MgV6O15(010) (Cm), top layer MgV6O15, then MgV6O15 / DFT-r2SCAN / displacement of surface magnesium atoms away from the middle of the slab -0.11 Å